DFT results

[transition-state theory on optB88-vdW//r2SCAN+rVV10] clean Ru(0001) surface, reaction [C6H6N]* + Hf(MeCp)2Me2 → Me* + [C6H6N]Hf(MeCp)2Me* (Hf(MeCp)2Me2 = dimethylbis(methylcyclopentadienyl)hafnium) at a full inhibitor layer of aniline (bound by aniline → C6H6N* + ½ H2; 1.9 per nm²), less one molecule per cell,, lateral cell area 1.57 nm², under 10 Pa of gas (remark: not checked against measurements; from a constrained structure, not a true saddle; the true top may be higher; with estimated vibrations): log10 of the rate constant of the reaction from the adsorbed state in s⁻¹ (250 °C) = 9.1
[transition-state theory on optB88-vdW//r2SCAN+rVV10] clean Mo(110) surface, reaction Ru(tmm)(CO)3 → Ru(tmm)(CO)2* + CO* (Ru(tmm)(CO)3 = tricarbonyl(trimethylenemethane)ruthenium) at a full inhibitor layer of bis(dimethylamino)dimethylsilane (bound by SiMe2(NMe2)2 → SiC6H17N2* + ½ H2; 2.0 per nm²), lateral cell area 1.54 nm², under 10 Pa of gas (remark: not checked against measurements; from a constrained structure, not a true saddle; the inhibitors move aside, over an unknown barrier; the rate leaves out the wait in a deeper state, so may be far too fast; the top may be a constrained point on the way into the layer; with estimated vibrations): log10 of the rate constant of the reaction from the adsorbed state in s⁻¹ (250 °C) = 11.2
[transition-state theory on rev-vdW-DF2//r2SCAN+rVV10] clean W(110) surface, reaction [C4H9S]* + Mo(NtBu)2(NMe2)2 → NMe2* + [C4H9S]Mo(NtBu)2(NMe2) (Mo(NtBu)2(NMe2)2 = bis(tert-butylimido)bis(dimethylamido)molybdenum) at a full inhibitor layer of butanethiol (bound by BuSH → C4H9S* + ½ H2; 6.1 per nm²), less one molecule per cell,, lateral cell area 1.48 nm², under 10 Pa of gas (remark: not checked against measurements; from a constrained structure, not a true saddle; the reference layer relaxed to a lower form; with estimated vibrations): log10 of the rate constant of the reaction from the adsorbed state in s⁻¹ (250 °C) = -65.5
[transition-state theory on rev-vdW-DF2//r2SCAN+rVV10] Si0.5Ge0.5(100)-2×1 surface with one hydrogen atom bonded to each end of every dimer, reaction Si-H* + Hf(NMe2)4 → Si-NMe2* + HfH(NMe2)3 (Hf(NMe2)4 = tetrakis(dimethylamido)hafnium), lateral cell area 1.22 nm², under 10 Pa of gas (remark: this method missed its lab check on sticking probabilities; an approximate top, which may be no true saddle; one random arrangement of the alloy; with estimated vibrations): log10 of the rate constant of the reaction from the adsorbed state in s⁻¹ (250 °C) = 4.2